Computed values

1. Cu_5 adsorbed on TMS-functionalized α-cristobalite SiO2(101) (2.4 O-TMS and 2.4 OH groups per nm²), most stable structure located, not reacted with the substrate: r²SCAN+rVV10 (remark: this method missed its lab check; an atom lies within the surface; may include a change of the surface itself; includes the cost of raising sunken adatoms to the surface; rests on an intact structure that is metastable against reacting with the surface) E_detach (one atom to an isolated adatom) 1.77 eV